DFT results

1. intermetallic NbV$_{3}$Ru$_{2}$ (Cmmm, #65): r2SCAN resistivity × MFP, worst axis 16.2 ×10⁻¹⁶ Ω m²
2. intermetallic IrAu$_{2}$Sn$_{6}$ (Immm, #71): r2SCAN resistivity × MFP, worst axis 15.6 ×10⁻¹⁶ Ω m²
3. Ti2NbPd (P4/mmm): r2SCAN resistivity × MFP, worst axis 15.0 ×10⁻¹⁶ Ω m²
4. zirconium titanium cobalt carbide (Zr$_{2}$Ti$_{4}$Co$_{3}$C$_{3}$) (C2/c, #15): r2SCAN resistivity × MFP, worst axis 109 ×10⁻¹⁶ Ω m²
5. intermetallic Y$_{3}$MgRh$_{4}$ (R$\bar{3}$m, #166): r2SCAN resistivity × MFP, worst axis 16.1 ×10⁻¹⁶ Ω m²
6. intermetallic MgMn$_{2}$Au$_{8}$ (C2/m, #12): r2SCAN resistivity × MFP, worst axis 21.5 ×10⁻¹⁶ Ω m²
7. MnPtZn2 (Pmmn): r2SCAN resistivity × MFP, worst axis 44.2 ×10⁻¹⁶ Ω m²
8. intermetallic Ta$_{13}$Sn$_{3}$ (Amm2, #38): r2SCAN resistivity × MFP, worst axis 18.4 ×10⁻¹⁶ Ω m²
9. intermetallic CaIr$_{2}$Al$_{4}$ (Pnma, #62): r2SCAN resistivity × MFP, worst axis 27.3 ×10⁻¹⁶ Ω m²
10. intermetallic Ni$_{5}$Rh$_{4}$ (I4/mmm, #139): r2SCAN resistivity × MFP, worst axis 10.1 ×10⁻¹⁶ Ω m², current spin polarization 53 %
11. intermetallic NiAl$_{5}$ (I4/mcm, #140): r2SCAN resistivity × MFP, worst axis 23.9 ×10⁻¹⁶ Ω m²
12. intermetallic RhPd$_{3}$Pt$_{2}$ (P4/mmm, #123): r2SCAN resistivity × MFP, worst axis 6.96 ×10⁻¹⁶ Ω m², current spin polarization 7 %
13. Mg3Cu7Si4 (C2/m): r2SCAN resistivity × MFP, worst axis 20.1 ×10⁻¹⁶ Ω m²
14. intermetallic LaMg$_{4}$Ga$_{2}$ (Cmmm, #65): r2SCAN resistivity × MFP, worst axis 18.0 ×10⁻¹⁶ Ω m²
15. intermetallic Y$_{4}$Ir (I4/m, #87): r2SCAN resistivity × MFP, worst axis 43.8 ×10⁻¹⁶ Ω m²
16. intermetallic Mg$_{2}$Pt$_{2}$In (Immm, #71): r2SCAN resistivity × MFP, worst axis 21.9 ×10⁻¹⁶ Ω m²